Computed values

With DFT (PBEsol), we obtain for ZnInAl intermetallic (space group P4/nmm, tetragonal) (remark: doubtful) an electronic DOS in a window of about ±0.4 eV centered on the Fermi energy of 0.328 states/eV per atom.
Calculations on hafnium tantalum niobium germanide (Hf$_{2}$TaNbGe$_{2}$) (space group Immm, orthorhombic) with r2SCAN meta-GGA yield an electronic DOS in a window of about ±0.4 eV centered on the Fermi energy of 0.443 states/eV per atom.
With r2SCAN+SOC, we obtain for Sc$_{6}$In$_{3}$PN$_{2}$ (space group C2/m, monoclinic) an electronic DOS in a window of about ±0.4 eV centered on the Fermi energy of 0.406 states/eV per atom.
With DFT (PBEsol), we obtain for Pd$_{10}$ZnHg intermetallic (space group C2/m, monoclinic) an electronic DOS in a window of about ±0.4 eV centered on the Fermi energy of 1.166 states/eV per atom.
Calculations on Sc4Nb3VSi4 (space group I-42m) with r2SCAN meta-GGA yield an electronic DOS in a window of about ±0.4 eV centered on the Fermi energy of 0.752 states/eV per atom and a maximum zone-centre phonon frequency ω$_{max}$ of the modelled cell of 339.2 1/cm.
Calculations on CrRh$_{2}$Sn intermetallic (space group I4/mmm, tetragonal) with optB86b-vdW yield an electronic DOS in a window of about ±0.4 eV centered on the Fermi energy of 0.582 states/eV per atom and a largest atomic spin magnetic moment of 2.755 Bohr magnetons.
Calculations on Sc$_{3}$Ir$_{3}$Co$_{3}$Al$_{2}$In (space group Imm2, orthorhombic) with DFT-LDA yield an electronic DOS in a window of about ±0.4 eV centered on the Fermi energy of 0.367 states/eV per atom.
Calculations on Ca$_{2}$RhNiZn intermetallic (space group Cm, monoclinic) with AM05 yield an electronic DOS in a window of about ±0.4 eV centered on the Fermi energy of 0.551 states/eV per atom.